1. SnKH3 in Pm-3m: PBEsol (remark: doubtful) DOS near EF (about ±0.2 eV) 0.127 states/eV per atom
2. orthorhombic Cu3LaBa2O7, -2% biaxial strain in the (001) plane: PBEsol DOS near EF (about ±0.4 eV) 0.381 states/eV per atom
3. B1 InSb: PBEsol lattice parameter a 6.039 Å, calculated density 7.136 g cm⁻³, average nearest-neighbor distance ⟨dNN⟩ 3.019 Å [experiment: InSb (cubic, F-43m): density 5.775 g/cm³ (300 K)]
4. Co2Mn6CN in P4/mmm: PET-OMat-S (machine-learned potential) (remark: without LO-TO splitting) top zone-centre optical mode 733 cm⁻¹